{"formula": "amorphous In-Ga-Zn-O (In:Ga:Zn = 10:1:1)", "case": "O atom (bonded to 3 In; 3.00 Å from the defect) at an O vacancy (charge 0; the missing O was bonded to 3 In; nearest metals In at 1.8 Å, In at 2.3 Å, In at 2.3 Å, In at 3.1 Å and In at 3.6 Å)", "xc": "DFT-r2SCAN", "remark": "not checked against measurements; a learned potential made the glass; it may ionize in a larger cell; with the core hole its sign may differ", "initial-state oxygen 1s core-electron binding energy minus its mean value in the film without defects [eV]": -0.08, "initial-state O 1s core-level binding energy shift relative to the same atom in the defect-free structure [eV]": 0.14}
{"formula": "low-density amorphous InGaZnO4 (5.24 g/cm³)", "case": "O atom (bonded to 2 In and 1 Ga; 3.13 Å from the defect) at an O vacancy holding one H (charge -1; as H on metal; the missing O was bonded to 2 In and 2 Zn; nearest metals Zn at 2.1 Å, In at 2.2 Å, In at 2.3 Å, Zn at 2.3 Å and Ga at 3.4 Å)", "xc": "DFT-r2SCAN", "remark": "not checked against measurements; a learned potential made the glass; it may ionize in a larger cell; metals trap two of the electrons, and in HSE06 such forms are almost never as stable as charge +1; without the cell's charged background, about 0.2 eV higher per unit of positive charge; with the core hole its sign may differ", "initial-state oxygen 1s core-electron binding energy minus its mean value in the film without defects [eV]": -0.04, "initial-state O 1s core-level binding energy shift relative to the same atom in the defect-free structure [eV]": -0.07}
{"formula": "amorphous Ga2O3", "case": "O atom (bonded to 3 Ga; 3.45 Å from the defect) at an O vacancy (charge +2; the missing O was bonded to 3 Ga; nearest metals Ga at 2.4 Å, Ga at 2.5 Å, Ga at 2.6 Å, Ga at 3.5 Å and Ga at 3.5 Å)", "xc": "DFT-r2SCAN", "remark": "not checked against measurements; a learned potential made the glass; includes a lasting rearrangement of the glass; without the cell's charged background, about 0.2 eV higher per unit of positive charge; with the core hole its sign may differ", "initial-state oxygen 1s core-electron binding energy minus its mean value in the film without defects [eV]": 1.01, "initial-state O 1s core-level binding energy shift relative to the same atom in the defect-free structure [eV]": 0.17}
{"formula": "amorphous indium gallium oxide with an atomic In:Ga ratio of 2:1", "case": "O atom (bonded to 2 In and 2 Ga; to 2 In and 1 Ga without the defect; 3.65 Å from the defect) at an O vacancy (charge +2; the missing O was bonded to 1 In and 2 Ga; nearest metals Ga at 2.3 Å, Ga at 2.4 Å, In at 2.4 Å, Ga at 3.1 Å and Ga at 3.1 Å)", "xc": "DFT-r2SCAN", "remark": "not checked against measurements; a learned potential made the glass; the structure isn't a minimum in HSE06; includes a lasting rearrangement of the glass; without the cell's charged background, about 0.2 eV higher per unit of positive charge; with the core hole its sign may differ", "initial-state oxygen 1s core-electron binding energy minus its mean value in the film without defects [eV]": 0.36, "initial-state O 1s core-level binding energy shift relative to the same atom in the defect-free structure [eV]": 0.45}
{"formula": "amorphous In-Zn oxide (In:Zn = 1:5)", "case": "O atom (bonded to 1 In and 3 Zn; 3.23 Å from the defect) at an O vacancy (charge +2; the missing O was bonded to 4 Zn; nearest metals Zn at 1.9 Å, Zn at 2.0 Å, Zn at 2.1 Å, Zn at 2.5 Å and Zn at 2.9 Å)", "xc": "DFT-r2SCAN", "remark": "not checked against measurements; a learned potential made the glass; without the cell's charged background, about 0.2 eV higher per unit of positive charge; with the core hole its sign may differ", "initial-state oxygen 1s core-electron binding energy minus its mean value in the film without defects [eV]": 0.04, "initial-state O 1s core-level binding energy shift relative to the same atom in the defect-free structure [eV]": -0.54}
{"formula": "amorphous indium zinc oxide with an atomic In:Zn ratio of 1:1", "case": "O atom (bonded to 3 In and 1 Zn; 3.43 Å from the defect) at interstitial H (charge +1; as a hydroxyl; nearest metals Zn at 2.5 Å, Zn at 2.6 Å, Zn at 2.6 Å, Zn at 2.7 Å and Zn at 2.7 Å)", "xc": "DFT-r2SCAN", "remark": "not checked against measurements; a learned potential made the glass; the structure isn't a minimum in HSE06; includes a lasting rearrangement of the glass; without the cell's charged background, about 0.2 eV higher per unit of positive charge; with the core hole its sign may differ", "initial-state oxygen 1s core-electron binding energy minus its mean value in the film without defects [eV]": -0.05, "initial-state O 1s core-level binding energy shift relative to the same atom in the defect-free structure [eV]": -0.01}
{"formula": "amorphous In-Ga-Zn-O (In:Ga:Zn = 1:1:2)", "case": "O atom (bonded to 1 Ga and 2 Zn; 2.82 Å from the defect) at an O vacancy holding two H (charge 0; as two H on metals; the missing O was bonded to 2 In and 2 Zn; nearest metals Zn at 2.1 Å, Zn at 2.2 Å, In at 2.2 Å, In at 2.5 Å and Zn at 3.5 Å)", "xc": "DFT-r2SCAN", "remark": "not checked against measurements; a learned potential made the glass; with the core hole its sign may differ", "initial-state oxygen 1s core-electron binding energy minus its mean value in the film without defects [eV]": -0.29, "initial-state O 1s core-level binding energy shift relative to the same atom in the defect-free structure [eV]": -0.01}
{"formula": "amorphous In-Ga oxide (In:Ga = 1:2)", "case": "O atom (bonded to 2 In and 1 Ga; 2.87 Å from the defect) at interstitial H (charge -1; as H on metal; nearest metals In at 1.8 Å, Ga at 1.9 Å, Ga at 3.2 Å, In at 3.3 Å and Ga at 3.7 Å)", "xc": "DFT-r2SCAN", "remark": "not checked against measurements; a learned potential made the glass; usually not the lowest form at this charge; without the cell's charged background, about 0.2 eV higher per unit of positive charge; with the core hole its sign may differ", "initial-state oxygen 1s core-electron binding energy minus its mean value in the film without defects [eV]": -0.44, "initial-state O 1s core-level binding energy shift relative to the same atom in the defect-free structure [eV]": -0.26}
{"formula": "amorphous In-Ga-Zn oxide (In:Ga:Zn = 2:2:1)", "case": "O atom (bonded to 1 In and 2 Ga; 3.42 Å from the defect) at interstitial H (charge -1; as H on metal; nearest metals In at 1.9 Å, In at 2.0 Å, In at 2.2 Å, Zn at 2.9 Å and Ga at 3.2 Å)", "xc": "DFT-r2SCAN", "remark": "not checked against measurements; a learned potential made the glass; usually not the lowest form at this charge; without the cell's charged background, about 0.2 eV higher per unit of positive charge; with the core hole its sign may differ", "initial-state oxygen 1s core-electron binding energy minus its mean value in the film without defects [eV]": -0.21, "initial-state O 1s core-level binding energy shift relative to the same atom in the defect-free structure [eV]": 0.00}
{"formula": "amorphous gallium zinc oxide with an atomic Ga:Zn ratio of 2:1", "case": "O atom (bonded to 2 Ga and 1 Zn; 3.95 Å from the defect) at an O vacancy holding one H (charge +1; as H on metal; the missing O was bonded to 2 Ga and 1 Zn; nearest metals Ga at 1.8 Å, Zn at 2.0 Å, Ga at 2.5 Å, Zn at 3.1 Å and Ga at 3.3 Å)", "xc": "DFT-r2SCAN", "remark": "not checked against measurements; a learned potential made the glass; without the cell's charged background, about 0.2 eV higher per unit of positive charge; with the core hole its sign may differ", "initial-state oxygen 1s core-electron binding energy minus its mean value in the film without defects [eV]": -0.38, "initial-state O 1s core-level binding energy shift relative to the same atom in the defect-free structure [eV]": 0.13}
{"formula": "amorphous indium zinc oxide with an atomic In:Zn ratio of 2:1", "case": "O atom (bonded to 2 In and 1 Zn; 3.29 Å from the defect) at an O vacancy holding one H (charge +1; as H on metal; the missing O was bonded to 3 In; nearest metals In at 1.8 Å, In at 2.1 Å, In at 3.5 Å, In at 3.6 Å and In at 3.6 Å)", "xc": "DFT-r2SCAN", "remark": "not checked against measurements; a learned potential made the glass; includes a lasting rearrangement of the glass; without the cell's charged background, about 0.2 eV higher per unit of positive charge; with the core hole its sign may differ", "initial-state oxygen 1s core-electron binding energy minus its mean value in the film without defects [eV]": -0.56, "initial-state O 1s core-level binding energy shift relative to the same atom in the defect-free structure [eV]": -0.11}
{"formula": "amorphous indium zinc oxide with an atomic In:Zn ratio of 1:3", "case": "O atom (bonded to 2 In and 2 Zn; 2.70 Å from the defect) at an O vacancy (charge 0; the missing O was bonded to 3 In and 1 Zn; nearest metals In at 2.0 Å, In at 2.0 Å, In at 2.7 Å, Zn at 2.7 Å and Zn at 2.9 Å)", "xc": "DFT-r2SCAN", "remark": "not checked against measurements; a learned potential made the glass; it may ionize in a larger cell; with the core hole its sign may differ", "initial-state oxygen 1s core-electron binding energy minus its mean value in the film without defects [eV]": 0.38, "initial-state O 1s core-level binding energy shift relative to the same atom in the defect-free structure [eV]": 0.21}